Q: What does hybrid DFT (HSE06) give for N vacancy close to the Al₀.₂₅Ga₀.₇₅N(0001)/Al₂O₃ interface (in Al₀.₂₅Ga₀.₇₅N, 3.5 Å from interface 2 (Al₀.₂₅Ga₀.₇₅N (0001̄), N face, against Al₂O₃), 4 Ga neighbours) (remark: one site in one model)?
A: The total spin magnetic moment (q = 0) is 1 μ_B, the shortest Ga···Ga separation across the vacancy, charge state 0 is 2.89 Å and the largest atomic Hirshfeld spin population, on Ga, charge state 0 is 0.15 μ_B.

Q: What does DD-r²SCAN give for N_{O} in ferroelectric orthorhombic hafnia (O sublattice position coordinated by 3 Hf atoms, mean separation 2.10 Å, total spin magnetization 0 μB (charge state +1), 1 μB (charge state 0)) (remark: a lower electronic state was found; such values missed their lab check)?
A: The reorganisation energy λ for q = +1, starting at the q = 0 equilibrium geometry is 2.11 eV and the reorganisation energy λ for q = 0, starting at the q = +1 equilibrium geometry is 4.51 eV.

Q: What does transition-state theory on HSE06-D3(BJ)//r²SCAN+rVV10 give for the reaction O-ZnMe* + NH3 → O-Zn(NH2)* + CH4 (co-reactant's ligand exchange; following O-H* + ZnMe2 → O-ZnMe* + CH4; the grafted Zn is bonded to one O of the surface) on α-cristobalite SiO2(101) with 4.9 single silanols per nm² (1.63 nm² cell) (remark: r2SCAN+rVV10 missed its lab check on barriers)?
A: The log10 surface reaction rate constant (s⁻¹, from the adsorbed state, 400 °C) is 4.8.

Task: estimate the ωB97M-V/SMD//B3LYP-D4 result for the aqueous cleavage of the Sn-O bond of Sn(OH)3-OGa(OH)2(H2O) (a cluster model of an oxide of In, Ga, Zn or Sn, such as IGZO or ITO) by acid hydrolysis with H3O⁺ (hydrolytic pathway, 1 M etchant, 3 added explicit waters) (remark: this method missed its lab check; includes the metal's uptake of water; the metal may hold too few waters; forms with a further bridge, which can be much lower, were left out).
Answer: free energy of the pre-reaction complex with respect to the isolated reactants at 25 °C -78.0 kJ mol⁻¹ and Gibbs energy of activation Δ‡G from separated reactants (tin–oxygen bond cleavage, T = 25 °C) -26.7 kJ mol⁻¹

Q: What does DFT (r2SCAN) give for a Zn atom (bonded to 4 O; 3.07 Å from the defect) at interstitial H (charge +1; as a hydroxyl; nearest metals Zn at 2.3 Å, Ga at 2.5 Å, Ga at 2.6 Å, In at 2.6 Å and In at 2.9 Å) in amorphous In-Ga-Zn-O (In:Ga:Zn = 2:1:3) (remark: not checked against measurements; a learned potential made the glass; without the cell's charged background, about 0.2 eV higher per unit of positive charge; with the core hole its sign may differ)?
A: The Zn 1s binding energy shift without final-state effects, relative to the Zn average in the defect-free film is 0.17 eV and the initial-state chemical shift of the Zn 1s XPS binding energy from the same atom's defect-free value is 0.17 eV.

Q: What does DFT (r2SCAN) give for a Ga atom (bonded to 4 O; 3.85 Å from the defect) at an O vacancy with one H 2.0 Å away (charge -1; as H on metal; the missing O was bonded to 3 Ga; the metals nearest to the vacant site are Ga at 1.2 Å, Ga at 1.5 Å, Ga at 2.9 Å, Ga at 3.3 Å and Ga at 3.5 Å) in a-Ga-Zn-O (cation ratio Ga:Zn = 5:1) (remark: such values missed their lab check; a learned potential made the glass; metals trap two of the electrons; includes a lasting rearrangement of the glass)?
A: The C_Q (e²qQ/h) of ⁷¹Ga is -12.7 MHz and the asymmetry parameter η of the electric field gradient tensor is 0.29.

Q: What does rev-vdW-DF2 give for atomic C on the N-terminated ε-TaN(10-11) surface (1.2 C atoms/nm², most stable site)?
A: The vertical position of C above the clean surface's outermost atoms is 0.36 Å, the nearest-neighbor C–Ta distance is 2.07 Å, the nearest-neighbor C–N distance is 2.39 Å and the C Bader charge is -1.31 e.

Q: What does r²SCAN on HSE06 geometries give for the V_{N}–Mn_{Ga} complex in hexagonal gallium nitride (charge -1, spin 2, about C1 symmetry, nucleus: N with 4 Ga at 1.94 to 1.95 Å, 4.31 Å from the atom with the most spin) (remark: may be spin-contaminated)?
A: The quadrupolar coupling constant C_Q for nitrogen-14 is 0.25 MHz and the atomic spin population (Voronoi partitioning) is -0.028 electrons.

Task: estimate the HISS result for a defect pair of interstitial H and a vanadium-for-Si substitution in 4H-silicon carbide (at a hexagonal (h) Si lattice site, total spin moment 2 μB in the 0 charge state and 1 μB in the -1 charge state, a metastable rather than ground state in the 0 charge state) (remark: this method missed its lab check).
Answer: acceptor ionization energy (0/-) 2.53 eV and transition level ε(0/-) measured down from the CBM 1.15 eV

Task: estimate the LAK on r²SCAN geometries result for an O atom (bonded to 2 Ga and 1 Zn; 2.44 Å from the defect) at an O vacancy (charge 0; the missing O was bonded to 3 Ga; nearest metals Ga at 1.6 Å, Ga at 2.5 Å, Zn at 2.6 Å, Ga at 2.6 Å and Ga at 3.3 Å) in amorphous In-Ga-Zn-O (In:Ga:Zn = 1:3:2) (remark: such values missed their lab check; a learned potential made the glass).
Answer: NQCC C_Q for ¹⁷O 4.60 MHz

Task: estimate the HISS + transition-state theory with r²SCAN prefactors result for an O vacancy in amorphous In-Ga oxide (In:Ga = 1:2) (180-atom sample no. 6) (remark: a learned potential made the glass; not checked against measurements; corrected for the glass's own relaxation).
Answer: log₁₀(D₀ / cm² s⁻¹) for charge state +2, 100–400 °C -0.5

Q: What does DFT (r2SCAN) give for GaAs (F-43m) with Hf on 1.56% of the Ga sites (3.4×10²⁰ cm⁻³) (periodic array of neutral dopants, at the undoped r2SCAN lattice, no spin-orbit coupling) (remark: the same calculation in HSE06 missed its lab check; dopant states pin the Fermi level, so the carrier count is an estimate)?
A: The computed dopant-induced band-gap change ΔE_g between host-derived band edges is 0.073 eV.

Task: estimate the LC-ωPBE-D3(BJ)/SMD//B3LYP-D4 with no outer waters result for the aqueous conversion of [Au(SO4)(OH)(H2O)2] (square planar, singlet, ligand bound by 1 sulfuryl O) to [Au(HSO4)(OH)2(H2O)] (square planar, singlet, ligand bound by 1 sulfuryl O, protonated at sulfuryl O) (balanced by liquid water; ligand, in any protonation state: sulfate) (remark: not checked against measurements).
Answer: change in standard Gibbs free energy at 25 °C -3.7 kJ mol⁻¹

Task: estimate the DFT (r2SCAN) result for F at a vacancy of Ni near Ni on Al's site in Ni₂Al₃ (space group No. 164) (replacing a single Al atom at Wyckoff position 2d) (remark: another form has nearly the same energy).
Answer: Ω_rel (supercell size: 180 sites) 1.3 Å3, distance from the point-defect atom to the closest aluminum atom 1.77 Å and QTAIM charge of the F defect atom -1.04 e

Task: estimate the DFT (r2SCAN) result for Pmc21 MgZnO₂ doped with 1.3×10^21 cm^-3 Sn on Mg sites (6.25% substitution) (neutral dopants arranged periodically in an ordered alloy, fixed undoped r2SCAN cell, without spin-orbit interaction) (remark: not checked against measurements; the conduction band edge is ill-defined).
Answer: doping-induced shift of the lowest level of the split conduction band edge -1.389 eV, fraction of conduction-band-edge spectral weight in the lowest of the split levels 34 %, shift of the second-lowest split CBM level upon doping 0.559 eV and spectral weight of the second-lowest level formed by splitting of the conduction band edge E_c 63 %

Q: What does HSE06 (partly with r²SCAN force constants) + T-matrix and Boltzmann transport give for Rh on Ga's site in β-Ga2O3 (space group C2/m) (octahedral Ga site, neutral, 1e20 defects/cm³, averaged over directions) (remark: the same calculation in r2SCAN missed its lab check)?
A: The lattice thermal conductivity κ_L at 300 K in the mass-only approximation for defect scattering is 15.9 W/m-K and the lattice thermal conductivity κ_L at 300 K including only the force-constant perturbation of the defect is 15.7 W/m-K.